With optB86b-vdW, we obtain for L12 GeMn$_3$ (Pm$\bar{3}$m) (-2% biaxial strain in the (001) plane) a net magnetization of 1.26 μ_B/atom. When unstrained GeMn3 (D0_22, I4/mmm) is measured, the saturation moment per atom is 0.23 μB (298 K, composition Mn3.4Ge).

With DFT (PBEsol), we obtain for Cr6PdPtN2 (Fm-3m) (+6.75% shear strain between [001] and [110]) (remark: doubtful: two programs disagree under PBEsol) an average DOS within approximately ±0.2 eV of the Fermi level of 1.040 states/eV per atom, a largest atomic spin magnetic moment of 1.272 Bohr magnetons and an energy difference ΔE with respect to the unstrained lattice of 3.160 meV atom⁻¹.

With DFT (PBEsol), we obtain for NiSc (R$\bar{3}$m) an elastic stiffness constant C$_{33}$ of 188.3 GPa, an elastic stiffness constant C$_{44}$ of 49.00 GPa, a Hill-averaged Poisson ratio of 0.316, a polycrystalline longitudinal sound velocity of 5.748 km/s, a transverse acoustic velocity v$_T$ in polycrystalline form of 2.984 km/s and a Debye temperature (elastic) of 401.1 K.

Calculations on AlP (P4$_2$/mnm) (+1% biaxial strain in the (100) plane) with rSCAN yield an energy difference ΔE with respect to the unstrained lattice of 1.832 meV atom⁻¹ and a ⟨σ$_∥$⟩ (tension positive) of 1.381 GPa.